First-principles data

We ran r²SCAN on As5 Ca2 Cu6 (I4/mmm) and found that its Cu 3d orbital occupancy per atom is 9.7, its normalized first moment of the occupied Cu 3d projected density of states about E_F is -3.38 eV, its As 4s orbital occupancy per atom is 1.7, its normalized first moment of the occupied As 4s projected density of states about E_F is -11.99 eV, its As 4p orbital occupancy per atom is 4.2 and its normalized first moment of the occupied As 4p projected density of states about E_F is -4.21 eV.

When CrFeB (Ima2) is calculated with r²SCAN, the Cr 3d orbital occupancy per atom is 5.1, the normalized first moment of the occupied Cr 3d projected density of states about E_F is -2.74 eV, the Fe 3d orbital occupancy per atom is 6.8, the normalized first moment of the occupied Fe 3d projected density of states about E_F is -2.79 eV, the B 2p orbital occupancy per atom is 2.7 and the normalized first moment of the occupied B 2p projected density of states about E_F is -4.80 eV.

We ran r2SCAN+rVV10 on C9H17CoN6 (P-1) and found that its Co 3d orbital occupancy per atom is 7.5, its occupied Co 3d band centre relative to the VBM is -1.05 eV, its C 2p orbital occupancy per atom is 2.8, its occupied C 2p band centre relative to the VBM is -4.21 eV, its N 2p orbital occupancy per atom is 3.7 and its occupied N 2p band centre relative to the VBM is -3.55 eV.

When Cu1 Si1 Sr2 (Amm2) is calculated with r²SCAN, the Cu 3d orbital occupancy per atom is 9.8, the normalized first moment of the occupied Cu 3d projected density of states about E_F is -3.27 eV, the Si 3p orbital occupancy per atom is 4.1 and the normalized first moment of the occupied Si 3p projected density of states about E_F is -2.07 eV.

When La6SbO12 (R-3) is calculated with r²SCAN, the La 5d orbital occupancy per atom is 1.1, the normalized first moment of the occupied La 5d projected density of states about E_F is -1.82 eV, the La 4f orbital occupancy per atom is 0.2, the normalized first moment of the occupied La 4f projected density of states about E_F is -0.94 eV, the Sb 5s orbital occupancy per atom is 0.8 and the normalized first moment of the occupied Sb 5s projected density of states about E_F is -6.87 eV.

We ran r²SCAN on Au2 Ca6 N1 (P2_1/c) and found that its Au 5d orbital occupancy per atom is 9.9, its normalized first moment of the occupied Au 5d projected density of states about E_F is -4.82 eV, its N 2p orbital occupancy per atom is 4.9 and its normalized first moment of the occupied N 2p projected density of states about E_F is -2.67 eV.

We ran r2SCAN+U on Na2MnU2(C2O4)6·4H2O (P-1) and found that its Mn 3d orbital occupancy per atom is 5.1, its occupied Mn 3d band centre relative to the VBM is -2.09 eV, its U 6d orbital occupancy per atom is 1.4, its occupied U 6d band centre relative to the VBM is -5.89 eV, its U 5f orbital occupancy per atom is 2.6 and its occupied U 5f band centre relative to the VBM is -0.89 eV.

When C6H12N6O8Pt (P2_1/c) is calculated with r2SCAN+rVV10, the Pt 5d orbital occupancy per atom is 8.4, the occupied Pt 5d band centre relative to the VBM is -2.27 eV, the C 2p orbital occupancy per atom is 1.6, the occupied C 2p band centre relative to the VBM is -7.49 eV, the O 2p orbital occupancy per atom is 4.6 and the occupied O 2p band centre relative to the VBM is -5.31 eV.

When C21H15FO2S (P2_1) is calculated with r2SCAN+rVV10, the C 2p orbital occupancy per atom is 2.8, the occupied C 2p band centre relative to the VBM is -4.98 eV, the H 1s orbital occupancy per atom is 0.7, the occupied H 1s band centre relative to the VBM is -5.98 eV, the O 2p orbital occupancy per atom is 4.5 and the occupied O 2p band centre relative to the VBM is -4.13 eV.

When Cu5GaP (P4/mmm) is calculated with r²SCAN, the Cu 3d orbital occupancy per atom is 9.7, the normalized first moment of the occupied Cu 3d projected density of states about E_F is -3.45 eV, the Ga 4s orbital occupancy per atom is 1.4, the normalized first moment of the occupied Ga 4s projected density of states about E_F is -7.32 eV, the Ga 4p orbital occupancy per atom is 3.0 and the normalized first moment of the occupied Ga 4p projected density of states about E_F is -3.71 eV.

We ran r²SCAN on Tb5Ni2In4 (Pbam) and found that its Tb 5d orbital occupancy per atom is 2.2, its normalized first moment of the occupied Tb 5d projected density of states about E_F is -2.05 eV, its Ni 3d orbital occupancy per atom is 8.9, its normalized first moment of the occupied Ni 3d projected density of states about E_F is -1.93 eV, its In 5s orbital occupancy per atom is 1.1 and its normalized first moment of the occupied In 5s projected density of states about E_F is -5.85 eV.

When Y2AlSi (Amm2) is calculated with r²SCAN, the Y 4d orbital occupancy per atom is 2.1, the normalized first moment of the occupied Y 4d projected density of states about E_F is -1.69 eV, the Al 3p orbital occupancy per atom is 2.3, the normalized first moment of the occupied Al 3p projected density of states about E_F is -2.25 eV, the Si 3p orbital occupancy per atom is 3.1 and the normalized first moment of the occupied Si 3p projected density of states about E_F is -2.52 eV.